Computed values

B3LYP-D4/C-PCM with no outer waters run on Cr(NH3)3(OH)(H2O)2²⁺ (aq), octahedral structure, 2S + 1 = 4 finished: shortest bond length from Cr to ammonia = 2.067 Å, longest bond length from Cr to ammonia = 2.093 Å, bond distance between chromium and the hydroxyl oxygen = 1.873 angstrom, d_min(Cr–OH2) = 2.074 angstrom, longest Cr–OH2 bond length = 2.097 angstrom
B3LYP-D4/C-PCM with no outer waters run on [Cr(NH3)4(H2O)2]3+ (solvent: water), octahedral structure, 2S + 1 = 4 finished: shortest bond length from Cr to ammonia = 2.056 Å, longest bond length from Cr to ammonia = 2.081 Å, Cr–O_w bond distance = 2.046 angstrom